[r2SCAN meta-GGA] Cu3V (space group I4/mmm), same cell size and shape as VNi3: Drude plasma frequency for light polarized along c = 2.504 eV, ⟨ρλ⟩ (orientational average) = 12.70 10⁻¹⁶ Ω m², resistivity–mean free path product in the basal plane = 10.06 10⁻¹⁶ Ω m², out-of-plane (c-axis) ρλ product = 26.76 10⁻¹⁶ Ω m²